Computed values

Q: What does DFT-PBEsol give for Mg2LaTaO6 (P21/c) (remark: without LO-TO splitting)?
A: The ω_max(Γ) is 774 cm⁻¹.

Task: estimate the SOGGA11 result for Na2YBiSe4 (P2/m) (on the lattice of Na2AcBiSe4) (remark: without LO-TO splitting).
Answer: ω_max(Γ) 194 cm⁻¹

Q: What does DFT-PBEsol give for tetragonal Pd5FeRu2 (I4/mmm) (remark: not the ground state; without LO-TO splitting)?
A: The ω_max(Γ) is 226 cm⁻¹.

Q: What does DFT-r2SCAN give for monoclinic ordered Sn0.1Si0.3Ge0.6 (Cm) (remark: without LO-TO splitting)?
A: The ω_max(Γ) is 400 cm⁻¹.

Task: estimate the BEEF-vdW result for trigonal Ga2Cd2S5 (P-3m1) (remark: without LO-TO splitting).
Answer: ω_max(Γ) 424 cm⁻¹

Q: What does DFT-PBEsol give for monoclinic MgSr5S6 (C2/m) (-1.2% uniaxial strain along [010]) (remark: without LO-TO splitting)?
A: The ω_max(Γ) is 262 cm⁻¹.

Q: What does EAM (force field) give for tetragonal MoW2Ta3 (P4/mmm) (remark: without LO-TO splitting)?
A: The ω_max(Γ) is 203 cm⁻¹.

Q: What does DFT-PBEsol give for tetragonal YC2 (-1% uniaxial strain along [110]) (remark: without LO-TO splitting)?
A: The ω_max(Γ) is 1645 cm⁻¹.